- orthorhombic ordered Cd₀.₂₅Zn₀.₇₅Se₀.₅Te₀.₅ (space group #35): r2SCAN meta-GGA me* 0.11 m0
- monoclinic ordered HfGe₀.₅Si₁.₅N₄ (space group #8): DFT-LDA me* 0.37 m0
- orthorhombic GeN₄SiSn (space group #24): GGA-PBEsol me* 0.24 m0
- WMoSeTe3 (space group Pm): GGA-PBEsol me* 0.53 m0
- monoclinic AlInO₃ (space group #8): r2SCAN meta-GGA me* 0.29 m0
- Al6P2As3Sb (space group Cm): SCAN (remark: doubtful) me* 0.32 m0
- monoclinic ordered In₀.₅Ga₀.₅S₀.₂₅Se₀.₇₅ (space group #8), two-dimensional crystal, 1 layer: r2SCAN+D3(BJ) me* 0.18 m0
- monoclinic ordered Bi₂Se₁.₅STe₀.₅ (space group #8): revTPSS (remark: doubtful: the gap is so narrow that the bands may be inverted) me* 0.17 m0
- tetragonal gold(I) bromide (space group #138): PBE+D3 me* 0.45 m0
- tetragonal copper(I) iodide (space group #129), two-dimensional crystal, 2 layers: PBE+D3(BJ) me* 0.27 m0
- ferroelectric lithium niobate: GGA-PBE (remark: doubtful: the result may have an error that comes from the set-up or the analysis) me* 1.12 m0
- Sn3S2Se4 (space group R3): r2SCAN meta-GGA me* 0.31 m0
- α-MgCl2 (space group R-3m), sheet, 3 layers: PBE+D3(BJ) me* 0.37 m0
- tetragonal LuNi₂Sb₂Y (space group #115): r2SCAN+rVV10 me* 0.72 m0
- monoclinic arsenic triselenide (space group #14), two-dimensional crystal, 2 layers: PBE+D3(BJ) me* 1.07 m0
- triclinic Al₃As₃Ga₂InP₃ (space group #1): GGA-PBEsol me* 0.11 m0